Hf3ZrSi4Se2S2 (Cm), neutral Hf vacancy (next to 4 S, 1 Se and 4 Si), 48-atom cell / PBEsol / average outward displacement of the defect's nearest neighbors: 0.012 angstrom / largest host-atom relaxation distance: 0.055 angstrom
hexagonal tantalum ditelluride (P63/mmc) / PBE (remark: doubtful: it includes the strain energy of another functional's geometry) / heat of formation: -0.3 eV/atom
(100) tetragonal SrAgSeF surface (P4/nmm), 6.3-Å-thick slab / PBE / valence band maximum below the vacuum level: 3.6 eV
Si2GeSn (P3m1), (11-20) surface, 8.2 Å film, hydrogen-capped / r²SCAN / valence band maximum below the vacuum level: 4.9 eV
(110) 3C-silicon carbide surface, H-terminated 12.4 Å slab / HSE06 / valence band maximum below the vacuum level: 5.7 eV
(11-20) rhombohedral silver chromium disulfide surface (R3m), 6.9-Å-thick slab / PBEsol / γ_surf: 0.7 J m⁻²
rock-salt CaTe (Fm-3m), (110) surface, 4.5 Å film / PBE+D3(BJ) / valence band maximum below the vacuum level: 4.8 eV
(010) monoclinic HfTi2N3 surface (C2/c), 13.8-Å-thick slab / PBEsol / mean density of states in a window of roughly ±0.2 eV centred on EF: 0.435 states/eV per atom
SnGeS4 (I41/a), sheet, 3 layers / HSE06@PBE / E_vac − E_CBM: 4.4 eV
(100) orthorhombic Al2BN3 surface (Cmc21), 13.4-Å-thick slab / PBE0@PBE / valence band maximum below the vacuum level: 6.2 eV
rock-salt tin monosulfide / r²SCAN / shear modulus (VRH average): 32.44 GPa / Hill Young's modulus EH: 82.45 GPa / c11: 143.5 GPa / c12: 18.11 GPa / c44: 20.18 GPa / ν_VRH: 0.271 [observed: SnS (Pnma): shear modulus = 14.5 GPa (ultrasonic pulse echo), Young's modulus = 39.6 GPa (ultrasonic pulse echo), Poisson's ratio = 0.37 (ultrasonic pulse echo)]
tetragonal FeTe (P4/nmm), sheet, 1 layer / rev-vdW-DF2 / heat of formation: 0.0 eV/atom
tetragonal Hf2TiSiO8 (I-4m2) / LDA / a-axis lattice constant: 6.605 angstrom / c: 6.107 angstrom / density: 6.993 g cm⁻³ / mean nearest-neighbour (NN) spacing: 1.769 angstrom / average bond length from Ti to its 4 closest atoms: 1.775 angstrom
orthorhombic CoNiGeSi (Pmm2) / PET-OMat-S (machine-learned potential) (remark: doubtful: it relaxed to a cell whose proportions differ from the given one's by over 8%) / compression modulus: 164 GPa
CdInGaSe4 (I-4) / SevenNet-l3i5 (machine-learned potential) / compression modulus: 30 GPa
(001) cubic magnesium oxide surface (Fm-3m), 17.0-Å-thick slab / PBE / E_vac − E_CBM: 1.6 eV [observed: MgO (Fm-3m): electron affinity = 1.2 eV]
trigonal vanadium diselenide (P-3m1), 2D form, thickness of 3 layers / rev-vdW-DF2 / mean density of states in a window of roughly ±0.2 eV centred on EF: 0.794 states/eV per atom
Mn3CoIr2Ge6 (Cmmm) / PBEsol / magnetic moment: 0.4 Bohr magnetons per atom
cubic Sc6In2CN (Fm-3m), lead at the indium position (PbIn), site fraction 1/8 / PBE / mean density of states in a window of roughly ±0.4 eV centred on EF: 0.382 states/eV per atom
orthorhombic ordered HfSn0.5Si0.25Ge0.25O4 (Pmmm) / PBE / volume: 12 Å3/atom
(100) orthorhombic NiCo2Si6 surface (Immm), 7.5-Å-thick slab / PET-MAD-S 1.6 (machine-learned potential) / γ_surf: 1.7 J m⁻²
(001) rock-salt lanthanum arsenide surface, 12.2-Å-thick slab / PBEsol / mean nearest-neighbour (NN) spacing: 3.000 angstrom / vertical distance between the film's topmost and bottommost nuclei: 9.107 angstrom / shortest interatomic contact: 2.973 angstrom
(001) face-centered cubic platinum surface, 9.9-Å-thick slab / rVV10 / workfunction: 5.9 eV [observed: Pt (Fm-3m): work function = 5.64 eV (polycrystal, photoelectric effect)]
Ti3O5 (Cmcm) / PBE / mean density of states in a window of roughly ±0.4 eV centred on EF: 0.514 states/eV per atom / near-EF spin polarization: 51.13 % / largest atomic spin magnetic moment: 0.597 μ_B
orthorhombic ordered In0.25Ga0.25Al0.5As0.5Sb0.5 (Fmm2) / r²SCAN / effective mass of electrons: 0.14 mₑ
Bi2Sb2TeSe5, sheet / PW91 / E_vac − E_CBM: 4.7 eV
(11-20) trigonal ordered MgS0.5Se0.5 surface (P3m1), 10.4-Å-thick slab / PBE / γ_surf: 0.5 J m⁻²
(010) monoclinic dicopper tin trisulfide surface, 11.4-Å-thick slab / HSE06 / calculated VBM–CBM gap: 1.0 eV
tetragonal BeTiNi2 (P4/mmm) / PBEsol / mean density of states in a window of roughly ±0.4 eV centred on EF: 0.693 states/eV per atom / shear modulus (VRH average): 78.74 GPa / Hill Young's modulus EH: 206.6 GPa / c11: 252.4 GPa / c12: 132.5 GPa / c13: 149.8 GPa
rhombohedral PdNi (R-3m) / SevenNet-0 (machine-learned potential) / volume: 13 Å3/atom
(101) L10 NiFe surface (P4/mmm), 6.1-Å-thick slab / MACE-MPA-0 (machine-learned potential) / γ_surf: 2.1 J m⁻²
monoclinic antimony tribromide (C2/m), chlorine at the bromine position (ClBr) (site 2 of 2), site fraction 1/24 / PBE+D3(BJ) / a-axis lattice constant: 6.980 angstrom / lattice parameter b: 12.06 angstrom / c: 6.805 angstrom / average distance from the impurity site to the 2 nearest atoms: 2.696 angstrom / volume change per atom: -0.392 %